Simulation summary

formula; symmetry; method; result; observed
BeGaBO4; R-3, no. 148; DFT (r2SCAN); "share of the positive part of the expansion at 300 K that modes with a negative Grüneisen parameter cancel, by r2SCAN 17 %; mean linear thermal expansion at 300 K in the full quasi-harmonic approximation by r2SCAN 2.8 10⁻⁶/K"; -
ScSbO4; I41md; DFT (r2SCAN); "share of the positive part of the expansion at 300 K that modes with a negative Grüneisen parameter cancel, by r2SCAN 15 %; mean linear thermal expansion at 300 K in the full quasi-harmonic approximation by r2SCAN 3.8 10⁻⁶/K"; -
La4Ti3O12; R-3; DFT (r2SCAN); "share of the positive part of the expansion at 300 K that modes with a negative Grüneisen parameter cancel, by r2SCAN 0.00 %; mean linear thermal expansion at 300 K in the full quasi-harmonic approximation by r2SCAN 11.2 10⁻⁶/K"; -
TbNbO4; P2/c, no. 13; DFT (r2SCAN); "share of the positive part of the expansion at 300 K that modes with a negative Grüneisen parameter cancel, by r2SCAN 0.00 %; mean linear thermal expansion at 300 K in the full quasi-harmonic approximation by r2SCAN 7.4 10⁻⁶/K; highest thermal expansion in any direction at 300 K by r2SCAN 12.1 10⁻⁶/K; lowest thermal expansion in any direction at 300 K by r2SCAN 0.3 10⁻⁶/K; thermal expansion along the least expanding axis at 300 K by r2SCAN 0.3 10⁻⁶/K; spread of the thermal expansion among the three axes at 300 K by r2SCAN 11.9 10⁻⁶/K"; -
C40 NbSi2; -; DFT (r2SCAN); "share of the positive part of the expansion at 300 K that modes with a negative Grüneisen parameter cancel, by r2SCAN 0.00 %; mean linear thermal expansion at 300 K in the full quasi-harmonic approximation by r2SCAN 7.4 10⁻⁶/K"; linear thermal expansion coefficient 11.7 10⁻⁶/K (hexagonal)
YMgO; Cmce, no. 64; DFT (r2SCAN); share of the positive part of the expansion at 300 K that modes with a negative Grüneisen parameter cancel, by r2SCAN 0.00 %; -
CaPt3O6; C2/m; DFT (r2SCAN); "share of the positive part of the expansion at 300 K that modes with a negative Grüneisen parameter cancel, by r2SCAN 2 %; mean linear thermal expansion at 300 K in the full quasi-harmonic approximation by r2SCAN 6.6 10⁻⁶/K"; -
NaC4; Immm, no. 71; r2SCAN+rVV10; "share of the positive part of the expansion at 300 K that modes with a negative Grüneisen parameter cancel, by r2SCAN 2 %; product of Young's modulus and the square of r2SCAN's mean linear expansion at 300 K with dispersion forces 134.9 J/(m³ K²)"; -
Cs4MgBi2; P2_1/c, no. 14; DFT (r2SCAN); share of the positive part of the expansion at 300 K that modes with a negative Grüneisen parameter cancel, by r2SCAN 0.00 %; -
La2O2(O2); C2/m; DFT (r2SCAN); "share of the positive part of the expansion at 300 K that modes with a negative Grüneisen parameter cancel, by r2SCAN 0.00 %; mean linear thermal expansion at 300 K in the full quasi-harmonic approximation by r2SCAN 10.0 10⁻⁶/K; highest thermal expansion in any direction at 300 K by r2SCAN 16.0 10⁻⁶/K; lowest thermal expansion in any direction at 300 K by r2SCAN 2.4 10⁻⁶/K; thermal expansion along the least expanding axis at 300 K by r2SCAN 2.4 10⁻⁶/K"; -
HfO2; Pbcn, no. 60; DFT (r2SCAN); "share of the positive part of the expansion at 300 K that modes with a negative Grüneisen parameter cancel, by r2SCAN 24 %; mean linear thermal expansion at 300 K in the full quasi-harmonic approximation by r2SCAN 2.5 10⁻⁶/K"; HfO2 (phase not stated): linear thermal expansion coefficient 6.5 10⁻⁶/K
Zn4Ta2O9; P-3c1, no. 165; DFT (r2SCAN); "share of the positive part of the expansion at 300 K that modes with a negative Grüneisen parameter cancel, by r2SCAN 0.00 %; mean linear thermal expansion at 300 K in the full quasi-harmonic approximation by r2SCAN 10.4 10⁻⁶/K"; -
Ca2Fe2N3; C2/m, no. 12; DFT (r2SCAN); "share of the positive part of the expansion at 300 K that modes with a negative Grüneisen parameter cancel, by r2SCAN 0.00 %; mean linear thermal expansion at 300 K in the full quasi-harmonic approximation by r2SCAN 10.6 10⁻⁶/K"; -
Mg6ZnBe5Si6O24; P1; DFT (r2SCAN); "share of the positive part of the expansion at 300 K that modes with a negative Grüneisen parameter cancel, by r2SCAN 36 %; mean linear thermal expansion at 300 K in the full quasi-harmonic approximation by r2SCAN 2.2 10⁻⁶/K; thermoelastic relaxation strength at 300 K by r2SCAN 0.76 parts per thousand"; -
Cu2Ag6Zn3Si2; P-43m; DFT (r2SCAN); "share of the positive part of the expansion at 300 K that modes with a negative Grüneisen parameter cancel, by r2SCAN 0.00 %; mean linear thermal expansion at 300 K in the full quasi-harmonic approximation by r2SCAN 26.1 10⁻⁶/K; mismatch between 21 × 10⁻⁶/K and the mean linear thermal expansion at 300 K by r2SCAN 0.6 10⁻⁶/K"; -